* amorphous Al2O3 with 7.2 OH per nm² plus the O-MoOF3* groups left by O-H* + MoOF4 → O-MoOF3* + HF, reaction MoOF3* + H2 → MoHF3(OH)*, A = 1.11 nm², P = 10 Pa: transition-state theory on r2SCAN+rVV10 (remark: not checked against measurements; a lower path may exist; one patch of a glass that a learned potential made; the slab has a lower form; with estimated vibrations) log10 of the prefactor of the reaction from the adsorbed state in s⁻¹ (250 °C) 10.6, log10 of the rate constant of the reaction from the adsorbed state in s⁻¹ (250 °C) -9.0
* amorphous SiO2 with 4.1 OH per nm², reaction O-H* + Ru(EtCp)2 → O-Ru(EtCp)* + EtCpH (Ru(EtCp)2 = bis(ethylcyclopentadienyl)ruthenium) at a full inhibitor layer of acetic acid (bound by AcOH + OH* → C2H3O2* + H2O; 3.4 per nm²), less one molecule per cell,, 1.45 nm² cell, gas at 10 Pa: transition-state theory on rev-vdW-DF2//r2SCAN+rVV10 (remark: not checked against measurements; one patch of a glass that a learned potential made; the slab has a lower form; with estimated vibrations) log10 of the rate constant of desorption of the gaseous product in s⁻¹ (250 °C) 9.8
* amorphous Ta2O5 with 4.7 OH per nm², carrying the product of O-H* + Mo(PhEt)2 → O-Mo(PhEt)(PhEt·H)*, reaction Mo(PhEt)(PhEt·H)* + H2 → MoH(PhEt)* + PhEt·H2, 1.27 nm² cell, gas at 10 Pa: transition-state theory on rev-vdW-DF2//r2SCAN+rVV10 (remark: not checked against measurements; a lower path may exist; a structure isn't fully relaxed; includes a rearrangement of the surface; one patch of a glass that a learned potential made; the precursor's own reaction is doubtful; the reference surface isn't in its lowest form; the saddle may be that of another motion; the slab has a lower form; the surface rearranged as it relaxed) log10 of the net rate per site in s⁻¹, ignoring competing reactions (150 °C) -4.1, log10 of the net rate per site in s⁻¹, ignoring competing reactions (250 °C) -2.3, log10 of the net rate per site in s⁻¹, ignoring competing reactions (350 °C) -1.1, log10 of the net rate per site in s⁻¹, ignoring competing reactions (450 °C) -0.1
* Si3N4 (amorphous, 4.3 F and 4.3 NH per nm² of surface), reaction N-H* + RuCp2 → N-Ru(C5H5)* + CpH (RuCp2 = bis(cyclopentadienyl)ruthenium), 1.16 nm² surface unit cell: r2SCAN+rVV10 (remark: not checked against measurements; its edge-sharing tetrahedra may be unusually reactive; one patch of a glass that a learned potential made; the slab has a lower form) reaction energy (from the separated reactants to the adsorbed products) 0.73 eV, reaction energy (from the separated reactants to the separated products) 2.58 eV, desorption energy of the gaseous product 1.85 eV
* a-HfO2 with a surface OH coverage of 6.7 per nm², reaction Hf(NMe2)4 → HfC8H24N4(H)* (in which the surface's O-H bond parts, with what it took from the surface in brackets; Hf(NMe2)4 = tetrakis(dimethylamido)hafnium) at a full inhibitor layer of imidazole (bound by imidazole + OH* → C3H3N2* + H2O; 3.3 per nm²), less one molecule per cell,, 1.19 nm² surface unit cell: rev-vdW-DF2//r2SCAN+rVV10 (remark: not checked against measurements; one patch of a glass that a learned potential made) reaction energy (from the separated reactants to the adsorbed products) -1.95 eV
* TiN (100), bare, (ethylcyclopentadienyl)(pyrrolyl)ruthenium adsorbed, 1.16 nm² surface unit cell: r2SCAN+rVV10 (remark: not checked against measurements; a lower, reacted state exists) molecular adsorption energy (negative if bound) -1.65 eV
* bare Cu(100), reaction [C6H6N]* + MoCl5 → Cl* + [C6H6N]MoCl4* at a full inhibitor layer of aniline (bound by aniline → C6H6N* + ½ H2; 3.9 per nm²), 1.01 nm² cell, gas at 10 Pa: transition-state theory on r2SCAN+rVV10 (remark: not checked against measurements; from a constrained structure, not a true saddle; the top may be a constrained point on the way into the layer; with estimated vibrations) log10 of the reverse rate constant in s⁻¹ (400 °C) -2.8, log10 of the reaction probability per collision (400 °C) -4.6
* bare Co(0001) surface, reaction Hf(NEtMe)4 → C12H31HfN4* + H* (by C-H scission; Hf(NEtMe)4 = tetrakis(ethylmethylamido)hafnium), A = 1.47 nm², P = 10 Pa: transition-state theory on r2SCAN+rVV10 (remark: this method missed its lab check on sticking probabilities; assumes that the H is carried off; with estimated vibrations) log10 of the net rate per site in s⁻¹, ignoring competing reactions (150 °C) 4.1, log10 of the net rate per site in s⁻¹, ignoring competing reactions (250 °C) 4.1, log10 of the net rate per site in s⁻¹, ignoring competing reactions (350 °C) 4.0, log10 of the net rate per site in s⁻¹, ignoring competing reactions (450 °C) 4.0
* bare Ru(0001) surface, reaction Hf(NMe2)4 → C8H23HfN4* + H* (by C-H scission; Hf(NMe2)4 = tetrakis(dimethylamido)hafnium) at a full inhibitor layer of butyltrihydroxysilane (bound by Si(nBu)(OH)3 → SiC4H11O3* + ½ H2; 5.1 per nm²), A = 1.57 nm², P = 10 Pa: transition-state theory on rev-vdW-DF2//r2SCAN+rVV10 (remark: not checked against measurements; from a constrained structure, not a true saddle; with estimated vibrations) log10 of the rate constant of the reaction from the adsorbed state in s⁻¹ (250 °C) -58.7
* bare Pt(111) surface, H2O adsorbed on a full inhibitor layer of acetylacetone (enol) (bound by Hacac → C5H7O2* + ½ H2; 2.4 per nm²), 1.67 nm² surface unit cell: r2SCAN+rVV10 (remark: this method missed its lab check on layers' densities and losses) molecular adsorption energy (negative if bound) -0.46 eV
* bare W(110) surface, reaction [C4H10Si]H* + HfCl4 → [C4H10Si]HfCl3* + HCl at a full inhibitor layer of butylsilane (bound by SiH3(nBu) → SiC4H11* + ½ H2; 4.7 per nm²), less one molecule per cell,, A = 1.48 nm², P = 10 Pa: transition-state theory on optB88-vdW//r2SCAN+rVV10 (remark: not checked against measurements; from a constrained structure, not a true saddle; the reference layer relaxed to a lower form; the top may be a constrained point on the way into the layer; with estimated vibrations) Arrhenius activation energy of the reaction from the adsorbed state (250 °C) 0.57 eV, log10 of the rate constant of the reaction from the adsorbed state in s⁻¹ (250 °C) 6.1, log10 of the reaction probability per collision (250 °C) -3.4
* hexagonal-phase La2O3(0001) hydroxylated to 10.0 OH groups/nm², reaction [C4H9S]* + MoCl5 → Cl* + [C4H9S]MoCl4 at a full inhibitor layer of butanethiol (bound by BuSH + OH* → C4H9S* + H2O; 5.8 per nm²), 1.20 nm² surface unit cell: optB88-vdW//r2SCAN+rVV10 (remark: not checked against measurements; other bonds change too; the slab has a lower form; the surface has many forms, and lower ones may exist) reaction energy (from the separated reactants to the adsorbed products) -1.71 eV, reaction energy (from the separated reactants to the separated products) -0.72 eV
* bare Mo(110) surface, reaction C8H17S* + H2 → OctSH + H* at a full inhibitor layer of 1-octanethiol (bound by OctSH → C8H17S* + ½ H2; 5.9 per nm²), A = 1.54 nm², P = 10 Pa: transition-state theory on optB88-vdW//r2SCAN+rVV10 (remark: r2SCAN+rVV10 missed its lab check on layers' densities and losses) Arrhenius activation energy of desorption of the gaseous product (250 °C) 2.75 eV, log10 of the rate constant of desorption of the gaseous product in s⁻¹ (250 °C) -5.2
* Si(100)-(2×1), with one H on each dimer atom, carrying the product of Si-H* + Ru(cymene)(chd) → Si-Ru(cymene)(chd·H)*, reaction Ru(cymene)(chd·H)* + H2 → Ru(chd·H)(H2)* + cymene (with further changes of bonds), 1.18 nm² surface unit cell: r2SCAN+rVV10 (remark: other bonds change too; the precursor's own reaction is doubtful) length of the new Ru-H bond in the product 1.68 Å
* wurtzite CoO(0001) with 5.7 bridging OH per nm² (a model of native cobalt oxide), reaction O-[C3H9Si]* + Hf(NMe2)4 → O-Hf(NMe2)3* + [C3H9Si]NMe2 (Hf(NMe2)4 = tetrakis(dimethylamido)hafnium) at a full inhibitor layer of (dimethylamino)trimethylsilane (bound by SiMe3(NMe2) + H* → SiC3H9* + C2H7N; 2.8 per nm²), less one molecule per cell,, A = 1.40 nm², P = 10 Pa: transition-state theory on r2SCAN+rVV10 (remark: not checked against measurements; with estimated vibrations) log10 of the net rate per site in s⁻¹, ignoring competing reactions (150 °C) -10.0, log10 of the net rate per site in s⁻¹, ignoring competing reactions (250 °C) -9.5, log10 of the net rate per site in s⁻¹, ignoring competing reactions (350 °C) -9.1
* disordered RuO2 layer on Ru(0001), with 3.8 OH per nm² (a model of ruthenium's native oxide), carrying the product of O-H* + MoF6 → O-MoF5* + HF, H2 adsorbed, A = 1.57 nm², P = 10 Pa: transition-state theory on rev-vdW-DF2//r2SCAN+rVV10 (remark: not checked against measurements; its electronic state is in doubt; one patch of a glass that a learned potential made; the precursor's own reaction is doubtful) log10 of the equilibrium fractional coverage by the intact molecule, ignoring reactions (250 °C) -8.1